HSE06 ΔSCF on r2SCAN+rVV10 geometries run on pristine MgO (100) facet, surface Mg atom (bonded to 5 O; 2.2 Å below the adsorbate-free surface's top heavy atom) beside the adsorbed product of the step Si2Cl6 → SiCl3* + SiCl3* (SiCl3 = trichlorosilyl), coverage 0.71 per nm² (remark: its lab check passed, but had no case like this; its calibration, in a metal, may not carry over; the product may have lower forms) finished: BE(Mg 2p3/2) relative to E_vac of the surface prior to adsorption (single-line experimental calibration) = 53.66 eV
r2SCAN ΔSCF on r2SCAN+rVV10 geometries run on hydroxylated (1̄11) surface of monoclinic ZrO₂ with 4.5 bridging OH groups per nm², Mg atom (bonded to 5 C, and to 2 O of the surface) of intact adsorbed MgCp2, coverage 0.75 per nm² (remark: its lab check passed, but had no case like this; partly dissociated, with a bond stretched by over 18%; its calibration, in a metal, may not carry over; a bond of the surface opens) finished: BE(Mg 2p3/2) relative to E_vac of the surface prior to adsorption (single-line experimental calibration) = 54.86 eV